Computed values

According to r²SCAN+rVV10 on r²SCAN geometries, a single Ga interstitial in densified amorphous SiO₂ (charge q = +3, EF − E_VBM = Eg/2, mean of the per-cell minimum-energy sites) (remark: not checked against measurements; the glass is a bond-switching model) has a solution energy with bulk gallium as the reference state of 5.37 eV and a solution energy relative to an isolated Ga atom of 2.34 eV.
According to DFT (r2SCAN), the point defect Sc(Mo) in molybdenum phosphide (MoP) in P6̄m2 (remark: not checked against measurements) has a Sc impurity formation energy, referenced to bulk Sc and bulk Mo of -0.67 eV.
According to RPBE on rescaled r²SCAN geometries, the point defect Sᵢ in tantalum nitride (TaN) in P6̄m2 (lowest-energy site, S kicks out N and occupies its site, S coordinated by 6 Ta and 4 N, host N displaced off-lattice, S referenced to gas-phase S₂) (remark: not checked against measurements; the small cell strains the interstitial, raising its energy) has a heat of solution without zero-point correction of 6.01 eV and a ΔE_sol (with r2SCAN ZPE correction) of 6.08 eV.
At the PBEsol on r²SCAN geometries level, the point defect Zr(W) in tungsten silicide (WSi₂) in I4/mmm (element-rich limits at μi = μi(pure element) or where a vacancy formation energy reaches zero, other compounds neglected) (remark: not checked against measurements; may not be converged with the cell's size) shows a heat of solution of bulk zirconium at the W-rich limit of 0.32 eV and a heat of solution of bulk zirconium at the Si-rich limit of -1.02 eV.
According to DD-PBE0 on r²SCAN geometries, a single interstitial Ir atom in a-La₂O₃ (charge q = +1, EF − E_VBM = Eg/2, mean of the per-cell minimum-energy sites) (remark: not checked against measurements; a learned potential made the glass; the glass settled further in some cells) has a solution energy relative to an isolated Ir atom of -5.29 eV.
According to PBEsol on r²SCAN geometries, Be on Ni's site in NiAl in Pm-3m (rich limits set by the pure elements or spontaneous vacancies, ignoring other compounds) (remark: not checked against measurements) has a heat of solution of bulk beryllium at the Ni-rich limit of 1.39 eV and a heat of solution of bulk beryllium at the Al-rich limit of 0.27 eV.
At the optB86b-vdW on r²SCAN geometries level, the point defect Sn(N) in vanadium nitride (VN) in P6̄m2 (element-rich limits at μi = μi(pure element) or where a vacancy formation energy reaches zero, other compounds neglected) (remark: not checked against measurements) shows a heat of solution of bulk tin at the V-rich limit of 9.76 eV and a heat of solution of bulk tin at the N-rich limit of 12.50 eV.
At the PBEsol on rescaled r²SCAN geometries level, Cl bound to the Ta vacancy in tantalum boride (TaB₂) in P6/mmm (10 B and 2 Ta around Cl, counting Ta vacancy formation relative to pure Ta, Cl supplied by HCl with loss of H₂) (remark: not checked against measurements; the real crystal is probably full of vacancies, unlike this ideal one) shows a heat of solution without zero-point correction of 7.65 eV and a ΔE_sol (with r2SCAN ZPE correction) of 7.65 eV.
At the PBEsol on r²SCAN geometries level, Bi on W's site in W2C in P-31m (remark: not checked against measurements) shows a Bi impurity formation energy, referenced to bulk Bi and bulk W of 5.55 eV.
At the RPBE on r²SCAN geometries level, the point defect Re(Hf) in Hf in P6₃/mmc (remark: not checked against measurements) shows an E_sol(Re) vs. bulk Re of 0.85 eV.
According to DFT (r2SCAN), C trapped at a vacancy of N in Ta4N3 in I4/mmm (the lowest of the inequivalent N sites, C next to 6 Ta, including the vacancy's formation, C taken from CH4 with release of H2, removed N referred to the pure element) (remark: not checked against measurements) has a heat of solution without zero-point correction of 2.21 eV and a ZPE-corrected solution energy of 1.67 eV.
According to PBEsol on rescaled r²SCAN geometries, the point defect Brᵢ in iridium silicide (IrSi) in Pnma (energetically most favorable site, Br supplied by HBr precursor, H₂ given off) (remark: not checked against measurements; the lowest interstitial has a host atom off its site, which may take a high barrier to reach; the small cell strains the interstitial, raising its energy) has a heat of solution without zero-point correction of 6.11 eV and a ΔE_sol (with r2SCAN ZPE correction) of 6.11 eV.
At the PBEsol on r²SCAN geometries level, Pt on Ni's site in Ni2Al3 in P-3m1 (rich limits set by the pure elements or spontaneous vacancies, ignoring other compounds) (remark: not checked against measurements) shows a heat of solution of bulk platinum at the Ni-rich limit of -0.72 eV and a heat of solution of bulk platinum at the Al-rich limit of -2.28 eV.
According to PBEsol on r²SCAN geometries, an interstitial Ti atom in fluorinated silicate glass (SiOF) containing 7% F (q = 0, average of the lowest-energy sites of the cells) (remark: not checked against measurements; the glass is a bond-switching model) has a solution energy with bulk titanium as the reference state of 2.69 eV and a solution energy relative to an isolated Ti atom of -3.13 eV.
At the PBEsol on r²SCAN geometries level, the point defect Na(Ru) in Ru₂Al₃ intermetallic in I4/mmm (element-rich limits at μi = μi(pure element) or where a vacancy formation energy reaches zero, other compounds neglected) (remark: not checked against measurements) shows a heat of solution of bulk sodium at the Ru-rich limit of 3.39 eV and a heat of solution of bulk sodium at the Al-rich limit of 1.71 eV.
According to optB86b-vdW on r²SCAN geometries, the point defect Be(Ti) in titanium silicide (TiSi₂) in Cmcm (remark: not checked against measurements) has a Be impurity formation energy, referenced to bulk Be and bulk Ti of 3.75 eV.